Within r2SCAN, Ti2ON (space group I41/amd) is found to have a density of 5.42 g/cm³, an E_compound − E_competing phases of 103 meV/atom, a cohesive energy of 6.52 eV atom⁻¹ and a density of states at the Fermi level of 0.64 per eV per atom.

Ga37Zn17V9Ti9 (space group Immm) was studied in r2SCAN, where its K_0 equals 106 GPa.

Within RPBE, a GaAu14Mg(101) slab (space group P4/mmm) is found to have a RPBE molecular adsorption energy of O2 of -0.36 eV.

WTa7Li7O24 (space group R3) was studied in HSE06, where its computed bandgap equals 4.80 eV.

Within r²SCAN+rVV10, Cd7Sb2Te4 (space group C2/c) is found to have a mean atomic volume of 32.8 Å3/atom.

Within r2SCAN, Al3LiNa6Ge2O12 (space group P2/m) is found to have a depth of the in-gap state of the self-trapped hole of 2.28 eV and a stabilisation energy of the self-trapped hole relative to the delocalised hole of 0.93 eV.

Within r2SCAN, Ba2XeO6 (space group Fm-3m) is found to have a formation energy of -1.20 eV atom⁻¹.

Within r²SCAN+rVV10, Ta5S8 (space group C2/m) is found to have a density of 8.26 g/cm³, an E_compound − E_competing phases of 35 meV/atom, a cohesive energy of 6.32 eV atom⁻¹ and a density of states at the Fermi level of 0.19 per eV per atom.